Computed values

Compound & Space group & Case & Theory & Remark & Result \\
\hline
HZO & Pc & Fe on the Hf site, polar orthorhombic phase, Hf and Zr in alternate (001) planes, charge +1, spin 5/2, about C1 symmetry, nucleus: O with 1 Fe at 2.07 Å, 1 Hf at 2.09 Å and 2 Zr at 2.11 to 2.25 Å, 2.07 Å from the atom with the most spin & r²SCAN on HSE06 geometries & a lower, rearranged state exists & ¹⁷O quadrupole coupling constant -1.34 MHz; net unpaired spin inside the atomic Voronoi polyhedron 0.135 electrons \\
monoclinic ZrO2 & P21/c & Si on Zr's site next to a vacancy of O, charge +1, spin 1/2, on the O site with 3 Zr at a mean 2.09 Å, about C1 symmetry, nucleus: O with 3 Zr at 2.05 to 2.13 Å, 3.49 Å from the atom with the most spin & r²SCAN on HSE06 geometries & this charge is never the stable one & ¹⁷O quadrupole coupling constant 0.80 MHz; net unpaired spin inside the atomic Voronoi polyhedron 0.049 electrons \\
monoclinic HfO2 & P21/c & In on Hf's site next to Ta on Hf's site, charge +1, spin 1/2, about C1 symmetry, nucleus: O with 3 Hf at 2.04 to 2.19 Å, 2.7 Å from the atom with the most spin & PBEsol on HSE06 geometries & the sign means little, as η is near 1 & ¹⁷O quadrupole coupling constant -1.55 MHz \\
anatase (titania) & - & Ni on the Ti site, charge +1, spin 1/2, about Cs symmetry, nucleus: O with 1 Ni at 1.84 Å and 2 Ti at 1.95 to 1.97 Å, 3.65 Å from the atom with the most spin & r²SCAN on HSE06 geometries & a lower, rearranged state exists & ¹⁷O quadrupole coupling constant -6.64 MHz; net unpaired spin inside the atomic Voronoi polyhedron -0.011 electrons \\
MgO & Fm-3m & N on O's site next to a vacancy of Mg, charge -1, spin 1, about C2v symmetry, nucleus: O with 6 Mg at 2.09 to 2.15 Å, 2.97 Å from the atom with the most spin, mean of 4 alike & r²SCAN on HSE06 geometries & - & ¹⁷O quadrupole coupling constant 0.49 MHz; net unpaired spin inside the atomic Voronoi polyhedron 0.029 electrons \\
β-Ga2O3 & C2/m & Fe on Ga's site next to interstitial Li, charge +1, spin 5/2, on the Ga site with 6 O at a mean 2.00 Å, about C1 symmetry, nucleus: O with 3 Ga at 1.86 to 2.11 Å and 1 Fe at 2.05 Å, 2.05 Å from the atom with the most spin & r²SCAN on HSE06 geometries & - & ¹⁷O quadrupole coupling constant -2.60 MHz; net unpaired spin inside the atomic Voronoi polyhedron 0.098 electrons \\
α-aluminium oxide & - & O–Hf complex (O$_{i}$–Hf$_{Al}$), charge +2, spin 1/2, about C1 symmetry, nucleus: O with 1 O at 1.35 Å, 1 Al at 1.78 Å and 1 Hf at 2.45 Å, part of the defect and with the most spin & PBEsol on HSE06 geometries & the sign means little, as η is near 1 & ¹⁷O quadrupole coupling constant -14.5 MHz \\
quartz-type germanium oxide & - & vacancy–F complex (V$_{Ge}$–F$_{O}$), charge 0, spin 1/2, about C1 symmetry, nucleus: O with 2 Ge at 1.74 to 1.75 Å, 2.88 Å from the atom with the most spin & r²SCAN on HSE06 geometries & - & ¹⁷O quadrupole coupling constant -7.29 MHz; net unpaired spin inside the atomic Voronoi polyhedron 0.017 electrons \\
wurtzite ZnO & P63mc & Mo on Zn's site, charge +2, spin 1, about C3v symmetry, nucleus: O with 1 Mo at 1.91 Å and 3 Zn at 2.05 to 2.13 Å, 1.91 Å from the atom with the most spin, mean of 3 alike & r²SCAN on HSE06 geometries & - & ¹⁷O quadrupole coupling constant 2.58 MHz; net unpaired spin inside the atomic Voronoi polyhedron 0.064 electrons \\
HfSiO4 & I41/amd & F on O's site next to Y on Hf's site, charge +1, spin 1/2, about Cs symmetry, nucleus: O with 1 Si at 1.61 Å, 1 Y at 2.20 Å and 1 Hf at 2.23 Å, 2.98 Å from the atom with the most spin, mean of 2 alike & DD-PBE0 on HSE06 geometries & the sign means little, as η is near 1 & ¹⁷O quadrupole coupling constant -2.45 MHz \\